DFT results

When wurtzite GaN co-doped with Li (12.5% of cation sites) and Si (25% of cation sites) (stress-free, one quasi-random Ga30Si12Li6N48 cell, uniform polarization reversal through the layered hexagonal structure) is calculated with DFT (r2SCAN) (remark: not checked against measurements), the switching barrier is 419.9 meV per formula unit, the energy of the reversed state relative to the start, with the dopants left in place is 0.9 meV per formula unit and the spontaneous polarization (half the charge switched along c) is 139.5 μC/cm².